First-principles data

## CuAu3Ag2In4Sn2 (#42)
LDA results
ΔEf: -0.1 eV atom⁻¹

## Ba4SbTe2Cl (#139)
MACE-MPA-0 (machine-learned potential) results
ΔEf: -1.7 eV atom⁻¹

## Co2Al (Cmmm)
PET-OMat-S (machine-learned potential) results
ΔEf: -0.3 eV atom⁻¹

## Hf2TiGe2 (C2/m)
HSE06 results
ΔEf: -0.6 eV atom⁻¹

## Ti3Nb2CN4 (#12)
GGA-PBEsol results
ΔEf: -1.5 eV atom⁻¹

## Ti6V2CN3 (#8)
MACE-MPA-0 (machine-learned potential) results
ΔEf: -1.0 eV atom⁻¹

## Pt8Ag3PdGe4 (#8)
HSE06 results
ΔEf: -0.3 eV atom⁻¹

## Fe2Co2Al7 (#12)
GGA-PBEsol results
ΔEf: -0.4 eV atom⁻¹

## Rb3AuI2 (#139)
r²SCAN results
ΔEf: -1.3 eV atom⁻¹

## Hf4SSe6Te (Cm)
optB88-vdW results
remark: doubtful: it includes the strain energy of another functional's geometry
ΔEf: -1.4 eV atom⁻¹

## Sc2Ge2Se5 (#8)
HSE06 results
ΔEf: -1.1 eV atom⁻¹

## TiNiCu2 (P21/m)
GGA-PBEsol results
ΔEf: -0.2 eV atom⁻¹

## Pb2Sn4S3Se3 (P-3m1)
r²SCAN results
ΔEf: -0.5 eV atom⁻¹

## Ni6Au2Sn4BiSb (#1)
GGA-PBEsol results
ΔEf: -0.2 eV atom⁻¹

## Pb4O2SBr2 (#12)
r2SCAN+rVV10 results
ΔEf: -1.2 eV atom⁻¹

## MnNi3Ga2 (P-3m1)
r²SCAN results
ΔEf: -0.4 eV atom⁻¹